r²SCAN gives cubic AlPtIrSc (F4̄3m, cubic) an interband part of Im ε(ω) at a photon energy of 0.5 eV of 71, an interband part of Im ε(ω) at a photon energy of 0.75 eV of 22, an interband part of Im ε(ω) at a photon energy of 1 eV of 28, an interband part of Im ε(ω) at a photon energy of 1.25 eV of 17, an interband part of Im ε(ω) at a photon energy of 1.5 eV of 15 and an interband part of Im ε(ω) at a photon energy of 2 eV of 12.

r²SCAN gives orthorhombic AgBa₃ (Immm, orthorhombic) an interband part of Im ε(ω) at a photon energy of 3 eV of 6.2 and an interband part of Im ε(ω) at a photon energy of 5 eV of 2.6.

r²SCAN+rVV10 predicts that orthorhombic Sc₂LiTe₃ (Immm, orthorhombic) has an interband part of Im ε(ω) at a photon energy of 0.5 eV of 3.5, an interband part of Im ε(ω) at a photon energy of 0.75 eV of 5.1, an interband part of Im ε(ω) at a photon energy of 1 eV of 2.4, an interband part of Im ε(ω) at a photon energy of 1.25 eV of 1.7, an interband part of Im ε(ω) at a photon energy of 1.5 eV of 1.8 and an interband part of Im ε(ω) at a photon energy of 2 eV of 2.9.

r²SCAN predicts that hexagonal SnAuDy (P6₃mc, hexagonal) has an interband part of Im ε(ω) at a photon energy of 3 eV of 14 and an interband part of Im ε(ω) at a photon energy of 5 eV of 8.2.

r²SCAN predicts that orthorhombic Ga₂ZnAg₄ (Immm, orthorhombic) has an interband part of Im ε(ω) at a photon energy of 3 eV of 9.3 and an interband part of Im ε(ω) at a photon energy of 5 eV of 3.5.

r²SCAN+rVV10 predicts that tetragonal BiAg₂BaSb (P4/nmm, tetragonal) has an interband part of Im ε(ω) at a photon energy of 3 eV of 15 and an interband part of Im ε(ω) at a photon energy of 5 eV of 6.5.

r²SCAN+rVV10 predicts that SrNiC (P4/nmm) has an interband part of Im ε(ω) at a photon energy of 3 eV of 5.7 and an interband part of Im ε(ω) at a photon energy of 5 eV of 3.1.

r²SCAN+rVV10 gives monoclinic InSr₃O (C2/c, monoclinic) an interband part of Im ε(ω) at a photon energy of 0.5 eV of 30, an interband part of Im ε(ω) at a photon energy of 0.75 eV of 25, an interband part of Im ε(ω) at a photon energy of 1 eV of 21, an interband part of Im ε(ω) at a photon energy of 1.25 eV of 13, an interband part of Im ε(ω) at a photon energy of 1.5 eV of 11 and an interband part of Im ε(ω) at a photon energy of 2 eV of 7.5.

r²SCAN predicts that cubic Pt₇Mg₄Ge₆ (Im3̄m, cubic) has an interband part of Im ε(ω) at a photon energy of 0.5 eV of 48, an interband part of Im ε(ω) at a photon energy of 0.75 eV of 35, an interband part of Im ε(ω) at a photon energy of 1 eV of 33, an interband part of Im ε(ω) at a photon energy of 1.25 eV of 29, an interband part of Im ε(ω) at a photon energy of 1.5 eV of 27 and an interband part of Im ε(ω) at a photon energy of 2 eV of 24.

r²SCAN predicts that orthorhombic V₂NbC (Cmcm, orthorhombic) has an interband part of Im ε(ω) at a photon energy of 3 eV of 22 and an interband part of Im ε(ω) at a photon energy of 5 eV of 14.

r²SCAN predicts that hexagonal Zn₃Rh₂NiMg₃ (P6̄2m, hexagonal) has an interband part of Im ε(ω) at a photon energy of 3 eV of 12 and an interband part of Im ε(ω) at a photon energy of 5 eV of 4.5.

r²SCAN+rVV10 predicts that orthorhombic ZrY₃Sb₄ (Cmmm, orthorhombic) has an interband part of Im ε(ω) at a photon energy of 3 eV of 12 and an interband part of Im ε(ω) at a photon energy of 5 eV of 10.

r²SCAN gives monoclinic Zn₃Rh₂Ca₂ (C2/m, monoclinic) an interband part of Im ε(ω) at a photon energy of 3 eV of 8.0 and an interband part of Im ε(ω) at a photon energy of 5 eV of 4.0.

r²SCAN gives cubic TaSi (P2₁3, cubic) an interband part of Im ε(ω) at a photon energy of 3 eV of 14 and an interband part of Im ε(ω) at a photon energy of 5 eV of 12.

r²SCAN gives tetragonal InHfMg₂ (P4/mmm, tetragonal) an interband part of Im ε(ω) at a photon energy of 0.5 eV of 28, an interband part of Im ε(ω) at a photon energy of 0.75 eV of 23, an interband part of Im ε(ω) at a photon energy of 1 eV of 25, an interband part of Im ε(ω) at a photon energy of 1.25 eV of 27, an interband part of Im ε(ω) at a photon energy of 1.5 eV of 25 and an interband part of Im ε(ω) at a photon energy of 2 eV of 19.

r²SCAN gives tetragonal Ni₄ScAs₂ (P4₂/mnm, tetragonal) an interband part of Im ε(ω) at a photon energy of 3 eV of 11 and an interband part of Im ε(ω) at a photon energy of 5 eV of 7.8.